DFT results

Within r²SCAN+rVV10, for the best-conducting or the mean polarisation, PdScGe [P6̄2m] (remark: above a zero of ε1 at 1.59 eV that is too damped to count) is found to have an Epl of the lowest plasmon mode (best-conducting or average polarization) of 16.10 eV.

In₄YLi₃ [Im3̄m] was studied in r²SCAN+rVV10, for the best-conducting or the mean polarisation (remark: above a zero of ε1 at 0.53 eV that is too damped to count), where its Epl of the lowest plasmon mode (best-conducting or average polarization) equals 12.05 eV.